{"formula": "SiO2: α-quartz with 1 N added and 2 O removed, in charge state +1, structure 03a993", "xc": "Our DFT code (PBEsol)", "energy relative to the starting structure [eV]": 2.84}
{"formula": "BCuS₄Si", "sg": "I4̄", "xc": "r2SCAN+rVV10", "calculated density [g/cm3]": 3.30, "cohesive energy [eV per atom]": 4.45}
{"formula": "diamond (C) with 10^18.25 cm⁻³ of boron incorporated during growth at 1700 °C", "xc": "VASP (PBEsol with hybrid band edges)", "log10 p (cm^-3)": 15.87, "log10 of the solid solubility limit in atoms/cm³": 19.76, "chemical potential excess over saturation [eV]": -1.05}
{"formula": "GeHfMo", "sg": "Pnma", "case": "(101) surface", "xc": "r²SCAN", "surface energy per unit area [J/m²]": 2.24}
{"formula": "AgLi₃Te₂", "sg": "Cmcm", "xc": "HSE", "calculated minimum direct energy gap [eV]": 2.52}
{"formula": "CaCu2", "sg": "Imma", "case": "(011) surface", "xc": "GGA-PBE", "surface energy per unit area [J/m²]": 0.69}
{"formula": "ThCr2Si2-type Ir₂Si₂Sm", "xc": "GGA-PBEsol", "remark": "4f moments left out", "net spin moment [μB per atom]": 0.00}
{"formula": "Sn in −2.3% strained Si(001) in the presence of Sb (Δμ = −0.02 eV)", "xc": "Our DFT code (r2SCAN)", "surface formation energy [J/m²]": 0.340, "chemical potential Δμ at clearing [eV]": -1.01, "distance in Δμ to the closest phase boundary [eV]": 0.99, "segregation energy (E_segr) [eV]": -0.344}
{"formula": "Ga₂NiSr", "sg": "Cmcm", "case": "(010) surface, non-spin-polarized", "xc": "r²SCAN", "work function [eV]": 2.13}
{"formula": "NaPt₃Zr₂", "sg": "Cmcm", "case": "(010) surface", "xc": "r2SCAN+rVV10", "work function [eV]": 2.46}
{"formula": "BaBiO2I", "sg": "Cmcm", "xc": "DD-r2SCANH with spin-orbit coupling", "calculated bandgap [eV]": 4.57}
{"formula": "SrAl2O4", "sg": "P21", "xc": "r²SCAN", "energy gain upon hole self-trapping [eV]": 1.03, "self-trapped hole level depth [eV]": 2.46}
{"formula": "Ca₂Rh₂Sm", "sg": "C2/m", "case": "(001) surface", "xc": "PET-MAD, on structures that it relaxed and DFT didn't", "remark": "on (001), nearest to Rh", "dissociative adsorption barrier of gas-phase N₂ (MLIP, on MLIP-relaxed structures) [eV]": 0.14, "activation energy for N₂* dissociation (ML potential energies and geometries) [eV]": 0.69, "N₂ dissociation TS energy from a machine-learning potential on structures it optimized [eV]": 0.14, "MLIP energy of adjacent coadsorbed N₂ fragments (MLIP-relaxed structures) [eV]": -1.03}
{"formula": "NOTa", "sg": "Pca2₁", "xc": "r²SCAN", "G [GPa]": 130, "Young's modulus (Y) [GPa]": 338}
{"formula": "H|Si2|H with 15×10¹² electrons per cm²", "xc": "Our DFT code (LDA, rigid bands)", "electric-field-induced change in E_g [meV]": -5, "applied gate voltage [V]": 1.94, "CET [nm]": 1.67}
{"formula": "La₂LuO₆Y", "sg": "P2₁/c", "xc": "r²SCAN", "calculated density [g/cm3]": 7.08, "formation energy ΔE_cp relative to the most competing phases [meV per atom]": 9, "cohesive energy [eV per atom]": 7.11}